LAK ΔSCF on r2SCAN geometries gives an O atom (neighbours Ga at 1.85 Å (which has 4 O), Zn at 1.97 Å (3 O), Zn at 2.06 Å (3 O), Zn at 2.09 Å (5 O); 2.75 Å from the defect) at an O vacancy (charge 0; the missing O was bonded to 1 Ga and 2 Zn; nearest metals Ga at 1.5 Å, Zn at 1.6 Å, Zn at 2.0 Å, Ga at 3.1 Å and Zn at 3.6 Å) in amorphous oxide of Ga and Zn in the atomic ratio 1:2 (remark: not checked against measurements; a learned potential made the glass) a core-level O 1s binding-energy shift (relative to its element's mean in the defect-free film) of -0.40 eV.

CCSD(T)//ωB97X-D3(BJ) gives gaseous CrO (name: chromium monoxide) (remark: not checked against measurements; a ground state's spin is unsure) an adiabatic electron affinity of 1.15 eV.

harmonic transition-state theory on r2SCAN+rVV10//rev-vdW-DF2 predicts that Al(CH3)2* + TiBr4* -> Al(CH3)2Br* + TiBr3* on γ-TiAl(110) with Al termination (remark: the same calculation in rev-vdW-DF2 missed its lab check on barriers; the energy of spin polarization is rev-vdW-DF2's; the slab's lower magnetic state isn't used) has a log10 of the backward rate constant in s⁻¹ (300 °C, per site at unit coverages) of 11.4.

LAK ΔSCF on r2SCAN geometries predicts that an O atom (of a hydroxyl; neighbours In at 2.13 Å (which has 5 O), In at 2.27 Å (6 O); H at 0.969 Å; 0.97 Å from the defect) at interstitial H (charge -1; as a hydroxyl; nearest metals In at 2.6 Å, In at 2.7 Å, Zn at 2.8 Å, Ga at 2.8 Å and Zn at 3.2 Å) in amorphous mixed oxide of indium, gallium and zinc in the atomic proportions 2:1:1 (remark: a learned potential made the glass; it may ionize in a larger cell; metals trap two of the electrons, and in HSE06 such forms are almost never as stable as charge +1; without the cell's charged background, about 0.2 eV higher per unit of positive charge) has a core-level O 1s binding-energy shift (relative to its element's mean in the defect-free film) of 1.53 eV.

HSE06 (relaxed in HSE06) predicts that fluorine substituting for oxygen in amorphous indium gallium zinc oxide (In:Ga:Zn = 1:4:1) (O site, originally CN = 3 with r(O–Ga) = 1.88, 1.89, 2.00 Å) (remark: a learned potential made the glass; not checked against measurements; one site in one model; may include the glass's own relaxation; the ion has left its site, so it's more like an interstitial near a neutral vacancy; includes a lasting rearrangement of the glass) has a transition level below conduction band (+1/-1) of -0.41 eV.

PBEsol ΔSCF on r2SCAN+rVV10 geometries predicts that an N atom (in C11H24HfN3, which has no bond to the surface; bonded to 2 C and Hf; one of 2 alike) of reacted HfCp(NMe2)3 (turned into C11H24HfN3 (with H from the slab, with no bond to the surface)) on H_fcc/Ru(0001) at θ_H = 1 (surface coverage 0.99 nm⁻²) (remark: its lab check passed, but had no case like this; other products may be lower; the hole is probably overscreened in this small cell; a charge-transfer final state, so the main line may lie higher) has a core-level N 1s binding energy (from the Fermi level, calibrated to one measured line) of 399.28 eV.

r2SCAN predicts that a vacancy of Zn next to a vacancy of Zn in zinc-blende ZnS [F-43m] (in its lowest form at each charge) (remark: the pair may not be bound; not checked against measurements) has a transition level above valence band (-2/-3) of 1.39 eV, a pressure coefficient of the transition level's height above the valence band (-2/-3) of -25 meV/GPa and a pressure coefficient of the transition level's depth below the conduction band (-2/-3) of 84 meV/GPa.

r2SCAN+rVV10 gives the reaction Si-C + H2 → Si-H + H-C of one molecule with one Si-C bond in hydrogenated amorphous silicon carbide (SiC:H) with 42% H (modelled as Si40C44H60) (at one 2.1 Å bond picked for a low product, with the attacked Si bonded to 4 C, and the leaving C to 4 Si at angles of 98°, 109° and 128° to the bond) (remark: barely checked against measurements; the glass is a bond-switching model; other bonds change too; probably about 0.2 eV too low, to judge by coupled cluster on molecules) a transition-state energy (relative to the free gas and the empty glass) of 2.00 eV and an activation barrier (from the molecule's lowest state beside the bond) of 1.08 eV.

transition-state theory on r2SCAN+rVV10 predicts that one H2 molecule on free-standing graphene with a divacancy (remark: not checked against measurements; the molecule can also react with the sheet; rough, by a factor of ten or more; no tunnelling) has a log10 of the rate of crossing the barrier through the sheet in s⁻¹ (per opening, from the gas at 1 bar, 25 °C) of -71.1, a log10 of the prefactor for crossing the barrier through the sheet in s⁻¹ (per opening, from the gas at 1 bar, 25 °C) of 2.1, a log10 of the rate of crossing the barrier through the sheet in s⁻¹ (per opening, from the gas at 1 bar, 400 °C) of -28.0 and a log10 of the prefactor for crossing the barrier through the sheet in s⁻¹ (per opening, from the gas at 1 bar, 400 °C) of 4.4.

PBE0-D3(BJ)//ωB97X-D3(BJ) predicts that the gas-phase dissociative ionization e⁻ + HCNH → HCN + H⁺ + 2 e⁻ (parent molecule: iminomethyl radical) (remark: not checked against measurements) has a thermochemical threshold energy at 0 K of 14.61 eV.

r2SCAN predicts that ZrAuGa [P-6m2] (r2SCAN structure) has a ballistic conductance per area (across the (0001) plane) of 0.190 ×10¹⁵ S/m², a ballistic conductance per area (across the (10-10) plane) of 0.176 ×10¹⁵ S/m², a ballistic conductance per area (across the (11-20) plane) of 0.178 ×10¹⁵ S/m² and a ballistic conductance per area (across the (10-11) plane) of 0.189 ×10¹⁵ S/m².

harmonic transition-state theory on RPBE//rev-vdW-DF2 gives the bond-breaking step MoO2Br2* → MoOBr2* + O* on hydrogen-precovered molybdenum (110), 5.3 H nm⁻² (cell cross-section 1.12 nm^2) (remark: it may split as it lands; the barrier may be too high, as the path starts above the reactants' lowest state; may be too fast, as any rise to the separated fragments isn't counted) a log10 of the forward rate constant in s⁻¹ (200 °C) of 6.9, a log10 of the forward rate constant in s⁻¹ (300 °C) of 8.0 and a log10 of the forward rate constant in s⁻¹ (400 °C) of 8.7.

PBEsol on HSE06 geometries predicts that an O vacancy with added NH (charge +4; 1.3 Å into the amorphous In2O3 from the interface; nearest its centre are O at 0.9 Å, H at 1.4 Å and N at 1.4 Å) in a stack of amorphous In2O3 capped with amorphous HfO2 (remark: atoms' shifts narrowly missed their lab check; one small model of the interface; includes a wider rearrangement of the stack; atoms move off their sites; the passivant doesn't stay bonded at the defect) has an initial-state In 3d binding-energy shift caused by the defect (one atom 3.6 Å from the defect's centre, the lower in value of 2 sorts there) of 0.27 eV, an initial-state In 3d binding-energy shift caused by the defect (one atom 3.6 Å from the defect's centre, the higher in value of 2 sorts there) of 0.60 eV, an initial-state O 1s binding-energy shift caused by the defect (one atom 3.9 Å from the defect's centre) of -0.10 eV and an initial-state O 1s binding-energy shift caused by the defect (one atom 4.1 Å from the defect's centre) of 0.94 eV.

r2SCAN+rVV10 predicts that wurtzite Ga0.75Sc0.25N with 16.7% La on the cation sublattice (zero stress, one Ga28Sc12La8N48 special quasirandom structure (SQS), single-domain) has a clamped-ion piezoelectric constant e33 of -0.91 C/m², an internal-strain part of the piezoelectric constant e33 of 2.59 C/m² and a clamped-ion elastic constant C33 of 314 GPa.

ωB97X-D3(BJ) predicts that the activated complex in the gas-phase protolytic reaction between NbBr5 and N2H4 that yields Nb(NH2NH)Br4 and HBr (step 2 of the 2-step singlet mechanism) has a magnitude of the imaginary frequency of 633 cm-1 and a total Hirshfeld charge on the first reactant's atoms of -0.25 e.

optB88-vdW//rev-vdW-DF2 predicts that SiH3SiH2SiH2(ads) → SiH2SiH2(ads) + SiH3(ads) on Si-terminated t-WSi2(112) (remark: the same calculation in rev-vdW-DF2 missed its lab check) has an activation barrier from the adsorbed reactant of 0.80 eV.

optB88-vdW//rev-vdW-DF2 predicts that H(ads) on Ir(111) predosed with B to 23.6 atoms per nm² (cell cross-section 1.61 nm^2) (remark: the same calculation in rev-vdW-DF2 missed its lab check on clean surfaces; the search may have missed a lower arrangement of the layer) has a formation energy (against H2(g)) of -0.69 eV.

HSE06 gives substitutional zirconium on the cadmium site in wurtzite CdS [P6_3mc] (remark: a further charge may be stable) a highest stable charge of 2 e and a lowest stable charge of 0.00 e.

r2SCAN+rVV10 predicts that a Br atom (bonded to H, and to Rh of the surface) of intact adsorbed HBr on bare Rh(111) (coverage 1.01 per nm²) (remark: at best metastable, as a reacted form is lower) has a bond length Br-H of 1.44 Å, a bond length Br-Rh (to the surface) of 2.57 Å and a height above the adsorbate-free surface's top heavy atom of 2.7 Å.

r2SCAN gives an In atom (bonded to 5 O; 3.97 Å from the defect) at an O vacancy (charge +2; the missing O was bonded to 2 In, 1 Ga and 1 Zn; nearest metals Ga at 2.1 Å, In at 2.3 Å, Zn at 2.5 Å, In at 2.7 Å and Ga at 3.6 Å) in amorphous mixed oxide of indium, gallium and zinc in the atomic proportions 1:3:2 (remark: not checked against measurements; a learned potential made the glass; includes a lasting rearrangement of the glass; without the cell's charged background, about 0.2 eV higher per unit of positive charge; with the core hole its sign may differ) an initial-state In 1s binding-energy shift (relative to its element's mean in the defect-free film) of 0.12 eV and an initial-state In 1s binding-energy shift (relative to the same atom without the defect) of -0.19 eV.

HSE06 predicts that F-decorated O vacancy near the interface of amorphous SiO2 on amorphous InGaZnO4 (interface model 2) (at a depth of 1.3 Å in amorphous InGaZnO4 from interface 2) (remark: one site in one model; shallow levels aren't counted) has a stable charge across the gap of amorphous InGaZnO4 of 1 e.

r2SCAN+rVV10 predicts that the reaction CoCp2 → C10H9Co* + H* (by C-H scission; CoCp2 = bis(cyclopentadienyl)cobalt) on clean cobalt (0001) surface (simulation cell cross-section 0.84 nm²) (remark: this method missed its lab check on barriers; crowded by its periodic images; the adsorbed molecule has a nearly broken bond) has an activation barrier (from the adsorbed state) of 0.87 eV.

PBEsol on HSE06 geometries gives the model's 80 Ga atoms bonded to four N in the GaN in a stack of pseudomorphic Al0.5Ga0.5N layer on a GaN(0001) substrate (remark: atoms' shifts narrowly missed their lab check; one small model of the interface; the alloy is an ordered stand-in) a mean initial-state Ga 2p binding-energy shift (relative to the mean line inside the GaN) of 0.00 eV, a lowest initial-state Ga 2p binding-energy shift (relative to the mean line inside the GaN) of -0.09 eV and a highest initial-state Ga 2p binding-energy shift (relative to the mean line inside the GaN) of 0.12 eV.

rev-vdW-DF2 predicts that solid Ru(C5Me5)2 (molecular crystal, space group Cmce, 2 formula units per primitive cell, hypothetical packing copied from the Fe analogue) (remark: this method missed its lab check on differences between like compounds; melting and decomposition are ignored; this method overstates metal-organics' vapor pressures, on average over tenfold; this functional's sublimation energies depend on the pseudopotentials) has a log10 of the vapor pressure in Pa (25 °C) of -2.3, a log10 of the vapor pressure in Pa (75 °C) of 0.3, a log10 of the vapor pressure in Pa (125 °C) of 2.3, a log10 of the vapor pressure in Pa (175 °C) of 3.8 and a sublimation temperature at a vapor pressure of 1 Torr of 394 K.